Calculated properties

Calculations on the abstraction reaction RhCl(PF3)2 + H → Rh(PF3)2 + HCl in the gas phase with ωB97X-D3(BJ) yield a Rh–Cl interatomic distance for the bond that reacts in the first reactant of 2.26 Å, a Mayer bond order in reactant 1 of the Rh–Cl bond involved in the reaction of 0.86 and a Hirshfeld partial charge on the Rh atom of the first reactant of 0.13 e. Calculations on the abstraction reaction RhCl(CO)2 + CH3 → Rh(CO)2 + CH3Cl in the gas phase with ωB97X-D3(BJ) yield a Rh–Cl interatomic distance for the bond that reacts in the first reactant of 2.24 Å, a Mayer bond order in reactant 1 of the Rh–Cl bond involved in the reaction of 0.84 and a Hirshfeld partial charge on the Rh atom of the first reactant of 0.27 e.